Computed values

When CeCoGeH (P4/nmm) (-2.4% biaxial strain in the (110) plane, other dimensions held) is calculated with r²SCAN-L (remark: doubtful: the average over energy may be far from the value at the Fermi level itself, and can even change the other way), the density of states within about 0.2 eV of the Fermi energy is 1.008 states/eV per atom. When Ag4 Sn1 (C2/m) (biaxially strained by +1.2% in the (100) plane) is calculated with hybrid DFT (HSE06) (remark: doubtful), the density of states within about 0.2 eV of the Fermi energy is 0.214 states/eV per atom. We ran PBEsol+D3 on S1 Se1 Zn2 (R3m) (remark: doubtful: it includes the strain energy of another functional's geometry) and found that its structural energy difference relative to the Cm form is 3.40 meV atom⁻¹. We ran DFT (LDA) on gold trichloride (AuCl3) (P2_1/c) (under 2 GPa) and found that its calculated band gap is 0.91 eV. When Fe4 Rh1 Ti5 (P4/mmm) is calculated with DFT (r2SCAN) (remark: doubtful), the volume is 13.6 Å³ per atom. We ran r²SCAN+D3(BJ) on Cu2 La2 Pb1 Sn1 (P-6m2) and found that its density of states within about 0.2 eV of the Fermi energy is 0.257 states/eV per atom. We ran SG4 on Ir2 P2 Sr1 (I4/mmm) (+1.5% uniaxial strain parallel to [110]) and found that its density of states within about 0.2 eV of the Fermi energy is 0.380 states/eV per atom, its strain energy E_s is 3.563 meV atom⁻¹ and its applied uniaxial stress (σ > 0 for tension) is 4.099 GPa. We ran MACE-MPA-0 (machine-learned potential) on Cd4 Pb1 S3 Te2 (Cm) and found that its volume is 31.6 Å³ per atom.